First-principles data

P$\bar{3}$m1 BaMg$_{2}$Sb$_{2}$(0001) with a Fm$\bar{3}$m HfO$_{2}$(111) overlayer was studied in r2SCAN+rVV10 with HSE06 band edges, where its hole barrier from HfO$_{2}$ into BaMg$_{2}$Sb$_{2}$ equals -3.90 eV and its electron barrier from BaMg$_{2}$Sb$_{2}$ into HfO$_{2}$ equals 0.367 eV.
Within r2SCAN+rVV10 with HSE06 band edges, Fm$\bar{3}$m YN(100) with a P6$_{3}$/mmc MoSe$_{2}$(0001) overlayer is found to have a hole barrier from MoSe$_{2}$ into YN of -0.664 eV and an electron barrier from YN into MoSe$_{2}$ of -0.327 eV.
I4mm BaSrTi$_{2}$O$_{6}$(110) [perovskite (100)] with a Cmcm La$_{3}$TaO$_{7}$(100) overlayer was studied in r2SCAN+rVV10 with HSE06 band edges, where its hole barrier from La$_{3}$TaO$_{7}$ into BaSrTi$_{2}$O$_{6}$ equals 0.0229 eV and its electron barrier from BaSrTi$_{2}$O$_{6}$ into La$_{3}$TaO$_{7}$ equals 1.65 eV.
Within r2SCAN+rVV10 with HSE06 band edges, R$\bar{3}$m Sb$_{2}$Te$_{3}$(0001) with a Fdd2 PtF$_{4}$(100) overlayer is found to have a hole barrier from PtF$_{4}$ into Sb$_{2}$Te$_{3}$ of -2.23 eV and an electron barrier from Sb$_{2}$Te$_{3}$ into PtF$_{4}$ of 0.862 eV.
R$\bar{3}$c LaAlO$_{3}$(0001) with a P6$_{3}$/mmc WS$_{2}$(0001) overlayer was studied in r2SCAN+rVV10 with HSE06 band edges, where its hole barrier from WS$_{2}$ into LaAlO$_{3}$ equals 1.79 eV and its electron barrier from LaAlO$_{3}$ into WS$_{2}$ equals -1.95 eV.
Pmc2$_{1}$ InGaN$_{2}$(100) [wurtzite (11-20)] with an Amm2 KNbO$_{3}$(100) overlayer was studied in r2SCAN+rVV10 with HSE06 band edges, where its hole barrier from KNbO$_{3}$ into InGaN$_{2}$ equals -1.84 eV and its electron barrier from InGaN$_{2}$ into KNbO$_{3}$ equals -0.142 eV.
Within r2SCAN+rVV10 with HSE06 band edges, I$\bar{4}$2d CuInS$_{2}$(110) with an I$\bar{4}$2d CuInSe$_{2}$(110) overlayer is found to have a hole barrier from CuInSe$_{2}$ into CuInS$_{2}$ of 0.296 eV and an electron barrier from CuInS$_{2}$ into CuInSe$_{2}$ of -0.151 eV. In experiments on the interface of CuInS2 with CuInSe2, the valence band offset is 0.87 eV (in size, core-level XPS).
Ibam Ba$_{2}$ZnSb$_{2}$(010) with a P4$_{2}$/nmc HfO$_{2}$(001) overlayer was studied in r2SCAN+rVV10 with HSE06 band edges, where its hole barrier from HfO$_{2}$ into Ba$_{2}$ZnSb$_{2}$ equals -4.40 eV and its electron barrier from Ba$_{2}$ZnSb$_{2}$ into HfO$_{2}$ equals 1.29 eV.
Cmcm BaPdS$_{2}$(110) with an I4$_{1}$/amd NbBO$_{4}$(100) overlayer was studied in r2SCAN+rVV10 with HSE06 band edges, where its hole barrier from NbBO$_{4}$ into BaPdS$_{2}$ equals -3.40 eV and its electron barrier from BaPdS$_{2}$ into NbBO$_{4}$ equals -0.300 eV.
Within r2SCAN+rVV10 with HSE06 band edges, Pm$\bar{3}$m SrTiO$_{3}$(100) with a P4/nmm ThOS(001) overlayer, lattice match 2 is found to have a hole barrier from ThOS into SrTiO$_{3}$ of 0.962 eV and an electron barrier from SrTiO$_{3}$ into ThOS of -0.526 eV.
Within r2SCAN+rVV10 with HSE06 band edges, Pnma SrCaSn(001) with a F$\bar{4}$3m ZnS(100) overlayer, lattice match 2 is found to have a hole barrier from ZnS into SrCaSn of -1.98 eV and an electron barrier from SrCaSn into ZnS of 0.802 eV.
Within r2SCAN+rVV10 with HSE06 band edges, P-31m CaSb2O6(10-11) on Fd-3m Ge(111) is found to have a hole barrier from CaSb$_{2}$O$_{6}$ into Ge of -3.83 eV and an electron barrier from Ge into CaSb$_{2}$O$_{6}$ of 0.299 eV.